Computed values

Na4OBr2 [I4/mmm] was studied in DFT-PBEsol, where its heat of formation equals -1.5 eV/atom.
Within DFT-PBEsol, a barium-for-potassium substitution in monoclinic ordered K$_{0.5}$Na$_{0.5}$RuO$_{3}$ [C2/c] (1 in 4) (remark: not the ground state; doubtful) is found to have an energy of substitution of -2.3 eV.
the monoclinic Zn$_{2}$Y$_{3}$Si$_{4}$(010) surface [C2/m] (8.1 Å film) was studied in DFT-PBEsol, where its mean density of states in a window of roughly ±0.2 eV centred on E$_{F}$ equals 0.445 states/eV per atom.
Within DFT-PBEsol, the tetragonal NiCo$_{2}$Mo(100) surface [I$\bar{4}$m2] (5.3 Å film) is found to have a net magnetization of 0.4 μ_B/atom.
Within DFT-r2SCAN, the (10-10) surface of Ir5Co [P-62m] (12.1 Å film) (remark: not the ground state; doubtful: it includes the strain energy of another functional's geometry) is found to have a surface energy per unit area of 3.0 J/m2.
A ruthenium-for-tin substitution in 2H-SnS$_{2}$ [P$\bar{3}$m1] (1 in 9) was studied in PBEsol+DMFT, where its largest paramagnetic-state d-shell local moment at long times equals 1.325 μB and its largest instantaneous d-electron local moment equals 1.897 μB.
the trigonal ordered Cd$_{0.75}$Zn$_{0.25}$S$_{0.75}$Te$_{0.25}$(11$\bar{2}$0) surface [P3m1] (10.3 Å film) was studied in OFR2 (remark: doubtful: it includes the strain energy of another functional's geometry), where its surface energy per unit area equals 0.2 J/m2.
Within PET-OMat-S (machine-learned potential), a neutral vacant chlorine site in trigonal RhKRb$_{2}$Cl$_{6}$ [P$\bar{3}$m1] (30-atom cell, from the pure elements) is found to have a defect formation energy of 2.4 eV.
The (110) surface of SrCd2 [Imma] (8.5 Å film) was studied in WC, where its electron work function equals 2.4 eV.
Within r2SCAN+D3(BJ), the hexagonal AlYCO(11$\bar{2}$0) surface [P6$_{3}$mc] (6.9 Å film) is found to have a theoretical VBM–CBM gap of 1.9 eV.
Within DFT-PBEsol, Fe4CoGa2 [R-3m] is found to have a net magnetization of 1.2 μ_B/atom.
Within DFT-PBEsol, the (100) surface of ZrTiCu [P4/nmm] (4.6 Å film) is found to have a surface energy per unit area of 2.1 J/m2.